Computed values

Formula  Space group  System  Method  Remark  Result
InGa₅N₄As₂  Cm, no. 8  +3% uniaxial strain along [010]  DFT-PBEsol  -  longest distance from Ga to its first shell of neighbours 2.106 Å; mean transverse strain -0.768 %
ordered In₀.₄Ga₀.₆N  C2, no. 5  -2% uniaxial strain along [010]  DFT-PBEsol  -  longest distance from Ga to its first shell of neighbours 1.968 Å
In₂Ga₂SeTe₃  Fmm2, no. 42  -2.25% biaxial strain in the (001) plane  DFT (LDA)  -  longest distance from Ga to its first shell of neighbours 2.635 Å; strain normal to the (001) plane 1.717 %
GaAl2Sb2As  Imm2  +0.5% biaxial strain in the (001) plane  DFT (r2SCAN)  -  longest distance from Ga to its first shell of neighbours 2.656 Å; strain normal to the (001) plane -0.469 %
Ba₂GaTaO₆  P4/mmm, no. 123  -  DFT-PBEsol  doubtful  longest distance from Ga to its first shell of neighbours 2.116 Å
In₇GaTe₄Se₄  Pm, no. 6  +1% uniaxial strain along [100]  r2SCAN+D3(BJ)  -  longest distance from Ga to its first shell of neighbours 2.637 Å; mean transverse strain -0.293 %
InGaO3  Cm  +2% uniaxial strain along [010]  DFT-PBEsol  -  longest distance from Ga to its first shell of neighbours 2.106 Å; mean transverse strain -0.526 %
Ga₃Al₃N₅As  Cm, no. 8  +2% biaxial strain in the (010) plane  DFT-PBE  -  longest distance from Ga to its first shell of neighbours 2.092 Å; strain normal to the (010) plane -1.625 %
BaSrGa4Te8  C2  +1.5% uniaxial strain along [001]  DFT-PBEsol  -  longest distance from Ga to its first shell of neighbours 2.658 Å; mean transverse strain -0.381 %
inverse spinel MgGa2O4  Imma  -1.6% uniaxial strain along [010]  DFT (r2SCAN)  -  longest distance from Ga to its first shell of neighbours 2.003 Å; mean transverse strain 0.429 %
MgGa2S2Se2  C2  +2.25% biaxial strain in the (001) plane  DFT-PBEsol  -  longest distance from Ga to its first shell of neighbours 2.420 Å; strain normal to the (001) plane -1.562 %
In3Ga2Sb5  Cm  -2.4% uniaxial strain along [100]  DFT (r2SCAN)  -  longest distance from Ga to its first shell of neighbours 2.698 Å
Ga₇P₆As  Imm2, no. 44  +2% uniaxial strain along [100]  DFT-PBE  -  longest distance from Ga to its first shell of neighbours 2.472 Å; mean transverse strain -0.429 %
LiCo₂GaO₄  C2/m, no. 12  at 4 GPa  DFT-PBEsol  -  longest distance from Ga to its first shell of neighbours 2.095 Å; change in volume -3.596 %
In₃GaP₂As₂  Cm, no. 8  +2% biaxial strain in the (001) plane  DFT-PBE  -  longest distance from Ga to its first shell of neighbours 2.528 Å; strain normal to the (001) plane -1.702 %
Ni3Zn3GaSb  Amm2  +2.4% biaxial strain in the (001) plane  DFT-PBEsol  -  longest distance from Ga to its first shell of neighbours 2.816 Å; strain normal to the (001) plane -2.969 %
InGaPAs  I2₁2₁2₁, no. 24  -1% uniaxial strain along [010]  DFT-PBEsol  -  longest distance from Ga to its first shell of neighbours 2.471 Å; mean transverse strain 0.338 %
GaSb₃SeTe₅  Imm2, no. 44  -1% uniaxial strain along [010]  DFT-PBEsol  -  longest distance from Ga to its first shell of neighbours 3.033 Å; mean transverse strain 0.168 %
In₂GaP₃  Cm, no. 8  -1.5% biaxial strain in the (001) plane  DFT (LDA)  -  longest distance from Ga to its first shell of neighbours 2.363 Å; strain normal to the (001) plane 0.872 %
ordered In₀.₇₅Ga₀.₂₅N  C2/m, no. 12  -0.8% biaxial strain in the (001) plane  DFT-PBEsol  -  longest distance from Ga to its first shell of neighbours 2.274 Å; strain normal to the (001) plane 0.597 %
ordered Ga₁.₅Al₀.₅O₃  Cm, no. 8  at 12 GPa  DFT-PBEsol  -  longest distance from Ga to its first shell of neighbours 2.015 Å; change in volume -6.059 %
Ga3AsSb2  Imm2  -2.4% uniaxial strain along [100]  DFT-PBE  -  longest distance from Ga to its first shell of neighbours 2.686 Å; mean transverse strain 0.519 %
GaAlO₃  Cm, no. 8  +1.5% uniaxial strain along [001]  DFT-PBEsol  -  longest distance from Ga to its first shell of neighbours 2.053 Å; mean transverse strain -0.500 %
InGa₂Al₂Sb₅  Cm, no. 8  +0.8% biaxial strain in the (010) plane  DFT-PBE  -  longest distance from Ga to its first shell of neighbours 2.726 Å; strain normal to the (010) plane -0.444 %
GaSn  Imm2, no. 44  +1% biaxial strain in the (001) plane  DFT-PBE  -  longest distance from Ga to its first shell of neighbours 3.309 Å; strain normal to the (001) plane -0.999 %
Ga₈PAs₆Sb  Pmm2, no. 25  -2% biaxial strain in the (001) plane  DFT-PBEsol  -  longest distance from Ga to its first shell of neighbours 2.571 Å; strain normal to the (001) plane 1.793 %
In₃GaTe₂Se₂  F222, no. 22  -  DFT (r2SCAN)  -  longest distance from Ga to its first shell of neighbours 3.541 Å
Ca5Ga2As6  Pbam  -  DFT (r2SCAN)  -  longest distance from Ga to its first shell of neighbours 2.683 Å
LaNiGa₂  Cmmm, no. 65  +3.6% uniaxial strain along [010]  DFT-PBE  -  longest distance from Ga to its first shell of neighbours 2.596 Å; mean transverse strain -0.965 %
InGa3N4  Cm  -0.5% biaxial strain in the (100) plane  DFT-PBE  -  longest distance from Ga to its first shell of neighbours 2.034 Å; strain normal to the (100) plane 0.260 %
ordered GaP₀.₅As₀.₅  Pmn2₁, no. 31  -1% biaxial strain in the (001) plane  DFT (r2SCAN)  -  longest distance from Ga to its first shell of neighbours 2.442 Å; strain normal to the (001) plane 0.853 %
InGaSeTe  Ima2, no. 46  -1% biaxial strain in the (001) plane  DFT-PBEsol  -  longest distance from Ga to its first shell of neighbours 2.649 Å; strain normal to the (001) plane 0.807 %